Simulation summary

Within r²SCAN, the Sc-Ni-In compound Sc$_4$Ni$_2$In$_5$ in P2/m, no. 10 is found to have a C$_{44}$ of 49.8 GPa, a C$_{55}$ of 35.8 GPa, a C$_{66}$ of 57.1 GPa, a C$_{15}$ of -9.0 GPa, a C$_{25}$ of -1.4 GPa and a C$_{35}$ of 5.3 GPa.